Computed values

- Mo substituting for Ru at the coincidence interface of RuAl(110) with Si-terminated 3C-SiC(111), one solute atom per 1.64 nm², matched at 13:20 surface cells, rotated by 16.1°, SiC strained by 0.8% and -1.3%: RPBE (remark: not checked against measurements; an idealized interface, with no sites tried inside the SiC) segregation energy from a substitutional site in bulk RuAl (negative if bound) (most stable site) -0.55 eV
- Ni substituting for Ru at the Σ7 (321)[-111] symmetric tilt grain boundary in CsCl-type RuAl, substituting on the most compressed Ru site, one solute atom per 1.00 nm²: DFT (r2SCAN) (remark: not checked against measurements) segregation energy from a substitutional site in bulk RuAl (negative if bound) -0.52 eV
- substitutional Cu on the Ru site at the RuAl(110)/Ti(0001) coincidence interface, 1 solute per 1.26 nm², 10:18 surface unit cell match, twist angle 5.3°, Ti strain -2.2% and -4.2%: DFT (r2SCAN) (remark: not checked against measurements; an idealized interface, with no sites tried inside the Ti) segregation energy from a substitutional site in bulk RuAl (negative if bound) (most stable site) 0.08 eV
- Ni on the Al site at the coincidence interface between RuAl(110) and O-terminated α-quartz SiO₂(0001), one solute per 1.26 nm² of interface, lattice-matched at 10:6 surface cells with a 0° twist, mismatch strain of 1.1% and -1% taken up by SiO₂: DFT (r2SCAN) (remark: not checked against measurements; an idealized interface, with no sites tried inside the SiO2; the partner has distorted; the host has moments that may be an artifact; the interface was relaxed in a higher electronic state) segregation energy from a substitutional site in bulk RuAl (negative if bound) (most stable site) -0.37 eV
- Ti in place of Ru at the RuAl(110) / TiN(111) (N-terminated) coincidence interface, one solute per 1.64 nm² of interface, lattice-matched at 13:21 surface cells with a 11.3° twist, mismatch strain of 1.7% and -1.2% taken up by TiN: DFT-PBEsol (remark: not checked against measurements; an idealized interface, with no sites tried inside the TiN) segregation energy from a substitutional site in bulk RuAl (negative if bound) (most stable site) -2.72 eV
- Ru-site Mn at the commensurate RuAl(110)/TaN(0001) heterointerface, with TaN in the WC structure type and Ta-terminated, one solute per 1.51 nm² of interface, lattice-matched at 6:10 surface cells with a 24.7° twist, mismatch strain of 1.6% and -0.5% taken up by TaN: RPBE (remark: not checked against measurements; an idealized interface, with no sites tried inside the TaN) segregation energy from a substitutional site in bulk RuAl (negative if bound) (most stable site) 0.09 eV